Calculations on a Si dangling bond (backed by two O and one Si) near the interface of SiO2 on Si(110) (1.4 Å into the amorphous SiO2 from interface 1, total charge 0, reaction: Si• + H2O → Si-OH + H) with hybrid DFT (HSE06) (remark: one path at one site in one model; the released atom ends up bonded, not free; an end point may not be fully relaxed; not checked against measurements) yield a formation energy of the final state from the neutral dangling bond and gas-phase H2O of -0.63 eV. Calculations on a N3≡Ga• dangling bond near the SiO2/GaN polar-face interfaces (0.7 Å into the GaN from interface 1, the Ga face, (0001), of GaN against SiO2, total charge 0, reaction: Ga• + H2O → Ga-OH + H) with DFT (r2SCAN) (remark: one path at one site in one model; the released atom ends up bonded, not free; the end is hardly a minimum; the end differs between HSE06 and r2SCAN; not checked against measurements) yield a formation energy of the final state from the neutral dangling bond and gas-phase H2O of 0.19 eV. With DFT (r2SCAN), we obtain for a threefold-coordinated Ge atom with one dangling bond and three Ge neighbours, near the interface between GeO2 and Ge(001) (1.5 Å into the Ge from interface 2, total charge 0, reaction: Ge• + H2O → Ge-OH + H) (remark: one path at one site in one model; the released atom ends up bonded, not free; an end point may not be fully relaxed; the path dips below its end; not checked against measurements) a formation energy of the final state from the neutral dangling bond and gas-phase H2O of 0.94 eV. Calculations on a near-interface Si dangling bond with three O back-bonds at SiO2/Si-strained Si0.5Ge0.5(001) (3.6 Å into the amorphous SiO2 from interface 2, total charge 0, reaction: Si• + H2O → Si-OH + H) with HISS (remark: one path at one site in one model; an end point may not be fully relaxed; the path dips below its end; not checked against measurements) yield a formation energy of the final state from the neutral dangling bond and gas-phase H2O of -0.61 eV. With r2SCAN+rVV10, we obtain for a threefold-coordinated Si atom with one dangling bond and three Si neighbours, near the interface between HfSiO4 and Si(001) (0.6 Å into the Si from interface 1, the upper (001) face of Si against HfSiO4, total charge 0, reaction: Si• + H2O → Si-OH + H) (remark: one path at one site in one model; the released atom ends up bonded, not free; an end point may not be fully relaxed; the path dips below its end; the products have a lower arrangement; not checked against measurements) a formation energy of the final state from the neutral dangling bond and gas-phase H2O of -0.25 eV.